Computed values

Within DFT-r2SCAN, V₄S₇ in P3̄, #147 (element: S) is found to have a mean screening shift of S 2p3/2 of -0.32 eV.